First-principles data

According to a collision-limit estimate on r²SCAN-D4//PBE0-D3(BJ), the gas-phase reaction [Ba(OiPr)2]2 → 2 Ba(OiPr)2 (remark: not checked against measurements) has a log10 of the upper limit to the high-pressure-limit rate constant (s⁻¹) at 200 °C of -1.3, a log10 of the upper limit to the high-pressure-limit rate constant (s⁻¹) at 300 °C of 2.7 and a log10 of the upper limit to the high-pressure-limit rate constant (s⁻¹) at 400 °C of 5.5.
At the a collision-limit estimate on ωB97M(2)//PBE0-D3(BJ) level, the gas-phase reaction TiCpCl3 → TiCl3 + Cp (remark: not checked against measurements) shows a log10 of the upper limit to the high-pressure-limit rate constant (s⁻¹) at 200 °C of -15.5, a log10 of the upper limit to the high-pressure-limit rate constant (s⁻¹) at 300 °C of -9.2 and a log10 of the upper limit to the high-pressure-limit rate constant (s⁻¹) at 400 °C of -4.8.
According to a collision-limit estimate on CCSD(T)//PBE0-D3(BJ), the gas-phase reaction GeCl2(OMe2) → GeCl2 + Me2O (remark: not checked against measurements) has a log10 of the upper limit to the high-pressure-limit rate constant (s⁻¹) at 200 °C of 10.5, a log10 of the upper limit to the high-pressure-limit rate constant (s⁻¹) at 300 °C of 11.7 and a log10 of the upper limit to the high-pressure-limit rate constant (s⁻¹) at 400 °C of 12.5.
According to a collision-limit estimate on ωB97M(2)//PBE0-D3(BJ), the gas-phase reaction ZnHMe → ZnH + Me (remark: not checked against measurements) has a log10 of the upper limit to the high-pressure-limit rate constant (s⁻¹) at 200 °C of -17.2, a log10 of the upper limit to the high-pressure-limit rate constant (s⁻¹) at 300 °C of -11.1 and a log10 of the upper limit to the high-pressure-limit rate constant (s⁻¹) at 400 °C of -6.9.